DFT results

low-density amorphous InGaZnO4 (5.24 g/cm³), O atom (neighbours Ga at 1.81 Å (which has 4 O), Zn at 1.99 Å (3 O), In at 2.11 Å (5 O); 3.18 Å from the defect) at an O vacancy holding one H (charge 0; as H on metal; the missing O was bonded to 1 Ga and 2 Zn; nearest metals Ga at 1.7 Å, Zn at 1.8 Å, Zn at 1.8 Å, In at 3.1 Å and Zn at 3.5 Å)
functional: r2SCAN meta-GGA
remark: a learned potential made the glass; it may ionize in a larger cell; this form is never the stable one in HSE06
local s spin magnetization inside the PAW sphere: 0.007 electrons
α minus β p-electron population in the atom's PAW sphere: 0.041 electrons

a-InGaZnO (In:Ga:Zn = 1:2:1), H atom (no metal; nearest O at 2.10 and 2.52 Å) with the most spin in its sphere at interstitial H (charge 0; as unbonded H; nearest metals Zn at 2.3 Å, Ga at 2.5 Å, Zn at 2.7 Å, Ga at 2.7 Å and In at 2.7 Å)
functional: r2SCAN meta-GGA
remark: a learned potential made the glass; this form is never the stable one in HSE06
local s spin magnetization inside the PAW sphere: 0.328 electrons

a-InGaZnO (In:Ga:Zn = 1:1:2), Ga atom (neighbours O at 1.88, 1.89, 1.91 and 2.00 Å; nearest metal Zn at 2.77 Å; 1.77 Å from the defect) with the most spin in its sphere at an O vacancy (charge +1; the missing O was bonded to 2 In and 1 Ga; nearest metals Ga at 1.8 Å, In at 2.2 Å, In at 2.2 Å, Ga at 3.3 Å and Ga at 3.5 Å)
functional: HSE06 on r²SCAN geometries
remark: a learned potential made the glass; it may ionize in a larger cell; this form is never the stable one in HSE06
local s spin magnetization inside the PAW sphere: 0.039 electrons
α minus β p-electron population in the atom's PAW sphere: 0.049 electrons
d spin density integrated over the atom's PAW sphere: 0.012 electrons

amorphous In-Zn-O with In:Zn = 1:1, O atom (neighbours Zn at 1.99 Å (which has 4 O), In at 2.22 Å (5 O), In at 2.24 Å (6 O), In at 2.24 Å (6 O); 2.52 Å from the defect) with the most spin in its sphere at interstitial H (charge 0; as H on metal; nearest metals Zn at 1.7 Å, Zn at 1.8 Å, In at 2.4 Å, Zn at 3.2 Å and In at 3.3 Å)
functional: HSE06 on r²SCAN geometries
remark: a learned potential made the glass; the structure isn't a minimum in HSE06; this form is never the stable one in HSE06
local s spin magnetization inside the PAW sphere: 0.004 electrons
α minus β p-electron population in the atom's PAW sphere: 0.160 electrons